Compound  Space group  System  Theory  Remark  Result
ZrO<sub>2</sub> on Al<sub>2</sub>O<sub>3</sub> (both amorphous)  -  O atom (bonded to 3 Al at 1.73 to 1.87 Å; 2.7 Å from the defect's centre; 5.7 Å into the amorphous Al2O3 from the interface) at an O vacancy (charge 0; 4.2 Å into the amorphous Al2O3 from the interface) in a stack  PBEsol ΔSCF on HSE06 geometries  atoms' shifts narrowly missed their lab check; one small model of the interface; includes this model's interface dipole  O 1s core-level shift with respect to the mean binding energy in the interior of a-ZrO<sub>2</sub> without the defect 0.66 eV; initial-state part of ΔE<sub>B</sub>(O 1s) w.r.t. the mean E<sub>B</sub> of interior sites in amorphous ZrO<sub>2</sub> with the defect absent -0.50 eV; final-state term in ΔE<sub>B</sub>(O 1s), taking the interior mean of the defect-free amorphous ZrO<sub>2</sub> as zero 1.16 eV
quartz (silicon(IV) oxide)  P3<sub>2</sub>21, No. 154  oxygen-site vacancy next to a hafnium atom occupying a silicon lattice site (VO–HfSi), charge +2, atom: O with 1 Si at 1.61 Å and 1 Hf at 1.94 Å, 1.9 Å from the defect  HSE06 ΔSCF on r²SCAN geometries  such values missed their lab check; an unsure alignment  E<sub>B</sub>(O 1s) − E<sub>B</sub>(O 1s, perfect crystal) 0.45 eV